Computed values

According to r2SCAN with HSE06 band edges, amorphous hafnium oxide with a crystalline W<sub>3</sub>HfC<sub>4</sub> overlayer, interfacial oxygen 2 nm⁻² (remark: a learned potential made the glass; doubtful) has a Φ<sub>Bp</sub> of 3.055 eV.
At the r2SCAN level, CdZnTe<sub>2</sub> (001) contacted by gold shows a specific interface energy γ<sub>i</sub> of 0.63 J m-2.
According to r2SCAN+rVV10, BaPdS<sub>2</sub> (110)/aluminum antimonide (110) has an interfacial work of separation of 0.61 J m-2, a shortest interatomic distance across the interface of 2.35 Å and an interfacial dipole energy of -2.03 eV.
At the r2SCAN with HSE06 band edges level, amorphous hafnium silicate with a crystalline Hf<sub>3</sub>AlN<sub>4</sub> overlayer, interfacial oxygen 2 nm⁻² (remark: a learned potential made the glass; doubtful) shows a Φ<sub>Bp</sub> of 4.788 eV.
According to r2SCAN, amorphous La<sub>0.7</sub>Be<sub>0.3</sub>O<sub>1.35</sub>/4H-SiC (remark: a learned potential made the glass) has a density ρ of the insulating film of 5.687 g/cm^3 and an electronic contribution to the insulator's dielectric constant of 3.991.
According to r2SCAN with HSE06 band edges, zinc oxide (10-10) contacted by ScRh<sub>3</sub> (remark: this method failed its lab check) has a Φ<sub>Bn</sub> of -0.35 eV and a Φ<sub>Bp</sub> of 2.84 eV.
At the r2SCAN level, Nb3Zr on amorphous HfO2 (remark: a learned potential made the glass) shows a metal work function after separation from the dielectric of 3.652 eV and a rigid work of separation of 3.147 J m-2.
At the r2SCAN+rVV10 with HSE06 band edges level, titanium dioxide (101) [I4<sub>1</sub>/amd] deposited on cubic zinc sulfide (110) shows a valence-band edge of TiO<sub>2</sub> above that of ZnS of -2.12 eV and a conduction-band edge of TiO<sub>2</sub> above that of ZnS of -1.93 eV.
At the r2SCAN+rVV10 level, strontium (0001)/La<sub>2</sub>Pd<sub>2</sub>O<sub>5</sub> (110) shows a shortest interatomic distance across the interface of 2.30 Å and an interfacial dipole energy of -0.39 eV.
According to r2SCAN with HSE06 band edges, PdCu3 on AlN(0001) (remark: this method failed its lab check) has a Φ<sub>Bn</sub> of 2.64 eV and a Φ<sub>Bp</sub> of 2.97 eV.
At the r2SCAN+rVV10 level, Pm-3n Mo3Ga(100) on P4132 Mo3Al2C(100) shows an interfacial work of separation of 4.81 J m-2, a shortest interatomic distance across the interface of 2.19 Å and a work function difference (Mo<sub>3</sub>Ga minus Mo<sub>3</sub>Al<sub>2</sub>C) of -0.24 eV.
At the r2SCAN+rVV10 level, LaRh (111)/rhombohedral germanium telluride (11-20) shows a shortest interatomic distance across the interface of 2.43 Å and an interfacial dipole energy of -2.13 eV.